DFT-LDA predicts that substitutional As on the Sn site in Chevrel-phase Mo6SnSe8 (1 in 4) has a density of states within about 0.4 eV of the Fermi level of 0.452 states/eV per atom.